Computed values

| formula | space group | experimental value | functional | remark | net spin moment [μB/atom] |
|---|---|---|---|---|---|
| Al2Si2O7 | P21/c | - | r²SCAN | - | 0.00 |
| SnMnF6 | R-3, no. 148 | - | r2SCAN+U | - | 0.00 |
| SnIn4Ca3 | Cmcm, no. 63 | - | r2SCAN+rVV10 | - | 0.00 |
| HgPdSm | P-62m, no. 189 | - | r2SCAN+rVV10 | 4f moments left out | 0.00 |
| VCsN2 | Fd-3m, no. 227 | - | r²SCAN | - | 0.00 |
| Zr10Sn3Bi3 | P-62m | - | r²SCAN | - | 0.00 |
| hafnium carbodiimide | Pbcn, no. 60 | - | r2SCAN+rVV10 | - | 0.00 |
| Ga3AlO6 | R-3 | - | r2SCANh | - | 0.00 |
| ZnMgSi2P4 | I-4, no. 82 | - | r2SCAN+rVV10 | - | 0.00 |
| Al2InP3 | Cc, no. 9 | - | HSE06 | - | 0.00 |
| CsPN2 | Cmce, no. 64 | - | rev-vdW-DF2 | - | 0.00 |
| Ho3N2Se | P6_3/mmc, no. 194 | - | r²SCAN | 4f moments left out | 0.00 |
| L21 AlCrCo2 | - | saturation moment per atom = 0.388 μB (ground state) | r²SCAN | - | 0.75 |
| barium metavanadate | C222, no. 21 | - | LDA | - | 0.00 |
| In11S16 | P-4m2, no. 115 | - | r2SCAN+rVV10 | - | 0.00 |
| Ca2OSe | Pmmn, no. 59 | - | HSE06 | - | 0.00 |
| Pt6BaLi6 | Immm, no. 71 | - | r²SCAN | - | 0.00 |
| ZrDy2N3 | P-3m1, no. 164 | - | r²SCAN | 4f moments left out | 0.00 |
| Tm2CuO4 | Cmce | - | r2SCAN+U | 4f moments left out | 0.00 |
| double perovskite MnNiTb2O6 | - | - | r2SCAN+U | 4f moments left out | 0.50 |
| kappa-alumina | - | - | r²SCAN | - | 0.00 |
| CrScOSe2 | Pnma, no. 62 | - | r²SCAN | - | 0.60 |
| Nb2Sr4O9 | P6_3/m, no. 176 | - | r2SCANh | - | 0.00 |
| Nd4GeTe3 | I4/mmm, no. 139 | - | r²SCAN | 4f moments left out | 0.00 |